Calculations on a neutral Nb-on-Pb antisite defect (Nb(Pb)) in Pb₂AlNbO₆ (space group Pm, monoclinic) (30-atom cell) with DFT (r2SCAN) (remark: doubtful: the moment doesn't fit the electron count, so bands are partly filled on this k-mesh) yield a net spin magnetisation per cell of 2.166 Bohr magnetons and a max. atomic spin moment m_s of 1.422 Bohr magnetons.
With RPBE+D3, we obtain for Sr₄Ca₄Sn₃Ge (space group Pm, monoclinic) an electron effective mass m* of 0.21 m_0.
Measurements on bulk AgGaS2 (I-42d) find a band gap of 2.73 eV. With HSE06@PBE, we obtain for the (110) facet of chalcopyrite AgGaS₂ (space group I4̄2d, tetragonal) (6.0 Å film) a computed energy band gap of 2.8 eV.
With DFT (PBE), we obtain for a neutral As-on-Nb antisite defect (As(Nb)) (next to 2 As and 4 P) in TaNbAsP (space group Cm, monoclinic) (36-atom cell) (remark: doubtful: the moment doesn't fit the electron count, so bands are partly filled on this k-mesh) a net spin magnetisation per cell of 0.556 Bohr magnetons and a max. atomic spin moment m_s of 0.166 Bohr magnetons.
Calculations on AgCuSnSe₃ (space group Cm, monoclinic) with PET-MAD-S 1.6 (machine-learned potential) yield a formation energy per atom of -0.3 eV atom⁻¹.
With DFT (PBE), we obtain for BaSrAl₄Ga₄ (space group C2/m, monoclinic) a density of electronic states g(E) within roughly 0.4 eV on either side of the Fermi level of 0.311 states/eV per atom.
Calculations on MnNiTiO₄ (space group Imma, orthorhombic) with DFT (PBEsol) (remark: not the ground state) yield a formation energy per atom of -1.9 eV atom⁻¹.
With r2SCAN+D3(BJ)-ATM, we obtain for an Er substitutional on Hf (Er(Hf)) in ordered Ti₀.₅Hf₀.₅O₂ (space group F4̄3m, cubic) (1 in 4) a computed gap between the highest occupied and lowest unoccupied levels of 0.000 eV.
Calculations on ZrPtSi₂ (space group Pmn2₁, orthorhombic) with MACE-MPA-0 (machine-learned potential) yield a lowest Γ-point phonon frequency excluding acoustic modes (imaginary reported as negative) of 50.56 cm-1.
Calculations on the (110) facet of rock-salt TiN (space group Fm3̄m, cubic) (9.0 Å film) with DFT (PBE) yield an E_surf of 2.6 J m⁻².
With PBE+D3, we obtain for ordered GaAs₀.₂₅P₀.₇₅ (space group P4̄3m, cubic) a v_t (polycrystal) of 3.389 km s⁻¹ and a θ_D from the mean sound velocity of 402.2 K.
Calculations on a neutral O-site vacancy (V(O)) in ZnO (space group F4̄3m, cubic) (32-atom cell, Zn-rich) with DFT-LDA (remark: doubtful: it includes the strain energy of another functional's geometry) yield a defect formation energy of 1.4 eV.
With PET-OMat-S (machine-learned potential), we obtain for a neutral Cs-site vacancy (V(Cs)) in ordered CsCl₀.₅Br₀.₅ (space group P4/mmm, tetragonal) (32-atom cell, from the pure elements) a defect formation energy of 2.9 eV.
Calculations on a neutral Nb-site vacancy (V(Nb)) in HfNbN₂ (space group P3m1, trigonal) (36-atom cell, from the pure elements) with DFT (PBEsol) yield a defect formation energy of 3.3 eV.
With DFT (r2SCAN), we obtain for the (110) surface of Ni2ZnGa (space group P4/mmm) (8.1 Å film) (remark: doubtful: it includes the strain energy of another functional's geometry) an E_surf of 1.4 J m⁻².
Calculations on a sheet of SnBiSbTe4 (space group R3m) (1 layer) with r2SCAN+rVV10 (remark: doubtful) yield a CBM depth below vacuum of 4.2 eV.
Calculations on a (112̄0) slab of Ce₂NAs (about 8 Å thick (on the ordered crystal's own axes), with Y for the outermost Ce) with DFT (PBEsol) yield an average nearest-neighbor distance of 2.376 angstrom, a thickness d from the bottommost to the topmost atom of 6.458 angstrom and a shortest interatomic distance between a substituted site and the remainder of the film of 2.229 angstrom.
Calculations on the (111) surface of δ-TiH2 (space group Fm-3m) (15.3 Å film) with DFT (r2SCAN) yield an E_vac − E_F of 4.1 eV.
With DFT-LDA, we obtain for a Sb substitutional on Se (Sb(Se)) in MoSeTe (space group P6₃mc, hexagonal) (under +1% of biaxial strain in the (0001) plane, 1 in 8) a ΔE_sub of 1.7 eV.
Calculations on a Bi substitutional on vanadium (Bi(V)) in MoVS₃Se (space group P3m1, trigonal) (1 in 4) with PBE+D3(BJ) yield a lattice constant a of 3.270 angstrom, a unit cell dimension c of 11.92 angstrom, an average distance from the dopant site to its 6 nearest neighbors of 2.632 angstrom and a volume change per atom of 5.755 %.
With DFT (PBEsol), we obtain for the (100) surface of In2AlP2Sb (space group Imm2) (10.5 Å film) a CBM depth below vacuum of 4.3 eV.
With MACE-MPA-0 (machine-learned potential), we obtain for CoNi₂Ge₆ (space group Immm, orthorhombic) a volume per atom of 16 Å^3/atom.
With PBE+D3(BJ), we obtain for Se substituting for Te (site 1 of 6) in BiSb5Te6 (space group P3m1) (1 in 18) (remark: doubtful) a ΔE_sub of -0.1 eV.
With PBE+D3(BJ), we obtain for a sheet of PtPBr (space group P3m1) (1 layer) a formation energy per atom of -0.2 eV atom⁻¹.
Calculations on the (0001) facet of hexagonal La₂O₃ (18.5 Å film) with DFT (PBE) yield an E_surf of 0.6 J m⁻².
Calculations on NiCuAl (space group P3m1, trigonal) with DFT (r2SCAN) yield a density of electronic states g(E) within roughly 0.4 eV on either side of the Fermi level of 0.566 states/eV per atom.
Calculations on Cd₂HgSTe₂ (space group Imm2, orthorhombic) with Stillinger-Weber (force field) (remark: without LO-TO splitting) yield a highest optical phonon frequency at Γ of 343 cm-1.
With PET-OMat-S (machine-learned potential), we obtain for Cs₂SnBrCl₅ (space group I4mm, tetragonal) a B_0 of 8 GPa.
With DFT (PBEsol), we obtain for a neutral N-site vacancy (V(N)) (next to 2 Hf, 2 Ti and 2 Zr) in Hf₂ZrTi₂N₅ (space group C2/m, monoclinic) (30-atom cell) a density of electronic states g(E) within roughly 0.4 eV on either side of the Fermi level of 0.399 states/eV per atom.
Calculations on the (100) facet of PbCdSe₂ (space group Pmn2₁, orthorhombic) (4.0 Å film) with HSE06@PBE yield a computed minimum direct band gap of 1.569 eV.
With DFT (PBEsol), we obtain for Sr substituting for Ba in BaPd2PAs (space group P4mm) (25% Sr) a lattice constant a of 4.259 angstrom and an average distance from the dopant site to its 16 nearest neighbors of 3.426 angstrom.
With DFT (PBE), we obtain for the (010) surface of Al2GeSiO7 (space group Cm) (3.9 Å film) a VBM depth below vacuum of 5.6 eV.